First-principles data

Ag2InTeSe4 (I-4m2)
functional: DFT-r2SCAN
luminous transmittance T_lum for a 10 nm thin film: 32 %

ordered W0.5Mo0.5Se2 (P-3m1)
functional: HSE06 with spin–orbit coupling
intrinsic Seebeck coefficient at 600 K: 19 μV K⁻¹

In2Se5 (Cc)
functional: HSE06 with spin–orbit coupling
intrinsic σ/τ at 900 K: 5.8e-05 ×10¹⁸ per Ω m s

LiAuThTe3 (Cmcm)
functional: r2SCAN+rVV10
V_zz(Au): 0.89 ×10²¹ V/m²
electric field gradient asymmetry η at the gold nucleus: 0.15